When cubic TlGeI3 (space group No. 221) is calculated with PET-OMat-S (machine-learned potential), the G_VRH is 9.94 GPa, the Young's modulus (Voigt–Reuss–Hill average) is 25.81 GPa, the elastic constant C11 is 44.11 GPa, the elastic constant C12 is 9.98 GPa, the elastic constant C44 is 6.81 GPa and the Poisson's ratio νH in the Hill approximation is 0.299. We ran SevenNet-0 (machine-learned potential) on KGeI2Br (space group P4/mmm) and found that its G_VRH is 9.71 GPa, its Young's modulus (Voigt–Reuss–Hill average) is 24.81 GPa, its elastic constant C11 is 42.12 GPa, its elastic constant C12 is 5.91 GPa, its elastic constant C13 is 8.28 GPa and its elastic constant C33 is 37.55 GPa. When B4 magnesium selenide is calculated with SevenNet-0 (machine-learned potential), the G_VRH is 19.66 GPa, the Young's modulus (Voigt–Reuss–Hill average) is 51.79 GPa, the elastic constant C11 is 76.52 GPa, the elastic constant C12 is 37.26 GPa, the elastic constant C13 is 30.66 GPa and the elastic constant C33 is 75.32 GPa. When monoclinic YLaSi2O7 (space group No. 5) is calculated with PBEsol, the G_VRH is 45.58 GPa, the Young's modulus (Voigt–Reuss–Hill average) is 122.2 GPa, the Poisson's ratio νH in the Hill approximation is 0.341, the longitudinal wave velocity of the polycrystalline aggregate is 6.557 km s⁻¹ and the transverse acoustic velocity vT in polycrystalline form is 3.225 km s⁻¹.